{"formula": "rutile TiO2 codoped with 1 Be_Ti and 1 W_Ti per 8 f.u.", "case": "lowest-energy arrangement identified, zero stress, space group P1, ideal rutile cell setting with a ≤ b", "xc": "PBEsol on r2SCAN+rVV10 geometries", "remark": "not checked against measurements; the rutile cell is partly reconstructed", "average a-axis dynamical effective charge of beryllium [e]": 2.25, "mean beryllium dynamical effective charge along the b axis [e]": 1.83, "⟨Z*_cc⟩ of Be [e]": 2.70, "average a-axis dynamical effective charge of oxygen [e]": -2.75, "mean oxygen dynamical effective charge along the b axis [e]": -2.78, "⟨Z*_cc⟩ of O [e]": -3.00}
{"formula": "Be-doped rock-salt MgO (4 Be replacing Mg in 16 formula units)", "case": "single quasirandom P1 structure, (111) thin film at a biaxial misfit strain of -2%, pseudocubic lattice parameters a ≤ b ≤ c", "xc": "PBEsol on r2SCAN+rVV10 geometries", "remark": "not checked against measurements; for one orientation of the dopants", "average a-axis dynamical effective charge of beryllium [e]": 1.90, "mean beryllium dynamical effective charge along the b axis [e]": 1.90, "⟨Z*_cc⟩ of Be [e]": 1.83, "average a-axis dynamical effective charge of magnesium [e]": 1.96, "mean magnesium dynamical effective charge along the b axis [e]": 1.96, "⟨Z*_cc⟩ of Mg [e]": 1.98}
{"formula": "Be-doped rock-salt MgO (2 Be replacing Mg in 16 formula units)", "case": "(001) epilayer with +2% biaxial strain, single SQS realization, P1 symmetry, pseudocubic lattice constants a ≤ b", "xc": "PBEsol on r2SCAN+rVV10 geometries", "remark": "not checked against measurements", "average a-axis dynamical effective charge of beryllium [e]": 1.88, "mean beryllium dynamical effective charge along the b axis [e]": 1.91, "⟨Z*_cc⟩ of Be [e]": 1.92, "average a-axis dynamical effective charge of magnesium [e]": 1.98, "mean magnesium dynamical effective charge along the b axis [e]": 1.98, "⟨Z*_cc⟩ of Mg [e]": 1.96}
{"formula": "rock-salt MgO with 5 Be for Mg in 16 formula units", "case": "one quasi-random cell, stress-free, space group P1, pseudocubic axes a ≤ b ≤ c", "xc": "PBEsol on r2SCAN+rVV10 geometries", "remark": "not checked against measurements", "average a-axis dynamical effective charge of beryllium [e]": 1.85, "mean beryllium dynamical effective charge along the b axis [e]": 1.81, "⟨Z*_cc⟩ of Be [e]": 1.75, "average a-axis dynamical effective charge of magnesium [e]": 1.97, "mean magnesium dynamical effective charge along the b axis [e]": 1.98, "⟨Z*_cc⟩ of Mg [e]": 2.01}